Q: What does scalar-relativistic r2SCAN give for the isolated neutral N–Hf diatomic system (unrestricted formalism, lowest electronic state obtained) (remark: spin-contaminated, so the true ground state's may differ)?
A: The 2M_S at R = 0.9 Å is 1.

Q: What does scalar-relativistic r2SCAN give for an isolated pair of neutral Al and Zn atoms (lowest electronic state found, spin-unrestricted)?
A: The 2M_S at R = 0.5 Å is 1, the 2M_S at R = 0.6 Å is 1, the 2M_S at R = 0.8 Å is 3, the 2M_S at R = 0.9 Å is 3, the 2M_S at R = 1 Å is 3 and the 2M_S at R = 1.1 Å is 3.

Q: What does scalar-relativistic Hartree-Fock give for the isolated neutral Ba–W diatomic system (unrestricted formalism, lowest electronic state obtained) (remark: unlike r2SCAN's)?
A: The 2M_S at R = 0.4 Å is 2, the 2M_S at R = 0.6 Å is 2, the 2M_S at R = 0.7 Å is 4, the 2M_S at R = 1.2 Å is 0.00, the 2M_S at R = 1.5 Å is 2 and the 2M_S at R = 1.6 Å is 2.

Task: estimate the scalar-relativistic r2SCAN result for the isolated neutral Ti–Pt diatomic system (unrestricted formalism, lowest electronic state obtained).
Answer: 2M_S at R = 0.3 Å 4, 2M_S at R = 0.35 Å 0.00, 2M_S at R = 0.4 Å 0.00, 2M_S at R = 0.45 Å 0.00, 2M_S at R = 0.5 Å 4 and 2M_S at R = 0.6 Å 4

Task: estimate the scalar-relativistic r2SCAN result for an isolated pair of neutral Na and I atoms (lowest electronic state found, spin-unrestricted).
Answer: 2M_S at R = 1.1 Å 0.00, 2M_S at R = 1.2 Å 0.00, 2M_S at R = 1.3 Å 0.00, 2M_S at R = 1.4 Å 0.00, 2M_S at R = 1.5 Å 0.00 and 2M_S at R = 1.6 Å 0.00

Q: What does scalar-relativistic r2SCAN give for the isolated neutral S–Pd diatomic system (unrestricted formalism, lowest electronic state obtained)?
A: The 2M_S at R = 0.25 Å is 2, the 2M_S at R = 0.35 Å is 0.00, the 2M_S at R = 0.4 Å is 0.00, the 2M_S at R = 0.45 Å is 0.00, the 2M_S at R = 0.5 Å is 0.00 and the 2M_S at R = 0.6 Å is 0.00.

Task: estimate the scalar-relativistic CCSD(T) result for an isolated pair of neutral N and Lu atoms (lowest electronic state found, spin-unrestricted) (remark: less sure, as one determinant describes the pair poorly; unlike r2SCAN's).
Answer: 2M_S at R = 1.4 Å 0.00

Q: What does scalar-relativistic CCSD(T) give for the isolated neutral K–Br diatomic system (unrestricted formalism, lowest electronic state obtained) (remark: unlike r2SCAN's)?
A: The 2M_S at R = 1.1 Å is 0.00.

Task: estimate the scalar-relativistic r2SCAN result for the isolated neutral Ge–Ir diatomic system (unrestricted formalism, lowest electronic state obtained).
Answer: 2M_S at R = 0.35 Å 3, 2M_S at R = 0.4 Å 3, 2M_S at R = 0.45 Å 3, 2M_S at R = 0.5 Å 1, 2M_S at R = 0.6 Å 1 and 2M_S at R = 0.7 Å 1

Q: What does scalar-relativistic MP2 give for the isolated neutral Cl–Nb diatomic system (unrestricted formalism, lowest electronic state obtained) (remark: unlike r2SCAN's)?
A: The 2M_S at R = 0.9 Å is 0.00, the 2M_S at R = 1.1 Å is 0.00, the 2M_S at R = 1.4 Å is 2 and the 2M_S at R = 1.5 Å is 2.

Q: What does scalar-relativistic MP2 give for the isolated neutral C–Ti diatomic system (unrestricted formalism, lowest electronic state obtained) (remark: unlike r2SCAN's)?
A: The 2M_S at R = 0.4 Å is 2, the 2M_S at R = 0.45 Å is 2 and the 2M_S at R = 0.5 Å is 2.

Q: What does scalar-relativistic MP2 give for the isolated neutral Sr–Zr diatomic system (unrestricted formalism, lowest electronic state obtained) (remark: unlike r2SCAN's)?
A: The 2M_S at R = 1.2 Å is 4, the 2M_S at R = 1.8 Å is 0.00, the 2M_S at R = 2 Å is 0.00 and the 2M_S at R = 2.2 Å is 0.00.

Task: estimate the scalar-relativistic PBE0 result for an isolated pair of neutral V and Kr atoms (lowest electronic state found, spin-unrestricted) (remark: unlike r2SCAN's).
Answer: 2M_S at R = 0.35 Å 3 and 2M_S at R = 1.4 Å 3

Q: What does scalar-relativistic r2SCAN give for the isolated neutral Ta–Os diatomic system (unrestricted formalism, lowest electronic state obtained)?
A: The 2M_S at R = 0.45 Å is 1, the 2M_S at R = 0.5 Å is 1, the 2M_S at R = 0.7 Å is 3, the 2M_S at R = 0.8 Å is 3, the 2M_S at R = 0.9 Å is 3 and the 2M_S at R = 1.2 Å is 1.

Q: What does scalar-relativistic r2SCAN give for the isolated neutral Sb–Ba diatomic system (unrestricted formalism, lowest electronic state obtained)?
A: The 2M_S at R = 1.5 Å is 1, the 2M_S at R = 1.6 Å is 1, the 2M_S at R = 1.8 Å is 1, the 2M_S at R = 2 Å is 1, the 2M_S at R = 2.2 Å is 1 and the 2M_S at R = 2.4 Å is 1.

Q: What does scalar-relativistic r2SCAN give for an isolated pair of neutral Ar and Ni atoms (lowest electronic state found, spin-unrestricted)?
A: The 2M_S at R = 2 Å is 2, the 2M_S at R = 2.2 Å is 2, the 2M_S at R = 2.4 Å is 2, the 2M_S at R = 2.6 Å is 2 and the 2M_S at R = 2.8 Å is 2.

Q: What does scalar-relativistic ωB97M-V give for the isolated neutral As–Nb diatomic system (unrestricted formalism, lowest electronic state obtained) (remark: unlike r2SCAN's)?
A: The 2M_S at R = 1.1 Å is 0.00 and the 2M_S at R = 1.5 Å is 2.

Q: What does scalar-relativistic r2SCAN give for the isolated neutral Lu–Pt diatomic system (unrestricted formalism, lowest electronic state obtained)?
A: The 2M_S at R = 0.45 Å is 1, the 2M_S at R = 0.5 Å is 1, the 2M_S at R = 0.7 Å is 3, the 2M_S at R = 0.8 Å is 3, the 2M_S at R = 0.9 Å is 3 and the 2M_S at R = 1 Å is 1.

Q: What does scalar-relativistic LDA give for the isolated neutral Cd–Sb diatomic system (unrestricted formalism, lowest electronic state obtained) (remark: unlike r2SCAN's)?
A: The 2M_S at R = 0.35 Å is 1 and the 2M_S at R = 0.45 Å is 1.

Q: What does scalar-relativistic r2SCAN give for an isolated pair of neutral As and Pd atoms (lowest electronic state found, spin-unrestricted)?
A: The 2M_S at R = 0.8 Å is 1, the 2M_S at R = 0.9 Å is 1, the 2M_S at R = 1 Å is 3, the 2M_S at R = 1.1 Å is 3, the 2M_S at R = 1.2 Å is 3 and the 2M_S at R = 1.3 Å is 3.

Task: estimate the scalar-relativistic MP2 result for the isolated neutral Ar–Bi diatomic system (unrestricted formalism, lowest electronic state obtained) (remark: unlike r2SCAN's).
Answer: 2M_S at R = 0.5 Å 1

Task: estimate the scalar-relativistic ωB97M-V result for an isolated pair of neutral Ag and Ba atoms (lowest electronic state found, spin-unrestricted) (remark: unlike r2SCAN's).
Answer: 2M_S at R = 0.6 Å 5 and 2M_S at R = 0.7 Å 5

Q: What does scalar-relativistic r2SCAN give for the isolated neutral Ca–Zr diatomic system (unrestricted formalism, lowest electronic state obtained)?
A: The 2M_S at R = 0.6 Å is 2, the 2M_S at R = 0.7 Å is 0.00, the 2M_S at R = 0.8 Å is 2, the 2M_S at R = 0.9 Å is 2, the 2M_S at R = 1 Å is 4 and the 2M_S at R = 1.1 Å is 4.

Q: What does scalar-relativistic Hartree-Fock give for an isolated pair of neutral Ar and Pb atoms (lowest electronic state found, spin-unrestricted) (remark: unlike r2SCAN's)?
A: The 2M_S at R = 0.45 Å is 4.